Simulation summary

We ran PET-MAD-S 1.6 (machine-learned potential) on a (11-20)-oriented surface of Na3YCl6 (sodium yttrium chloride) (R-3) (14.1 Å thick) and found that its surface energy per unit area is 0.31 J/m^2.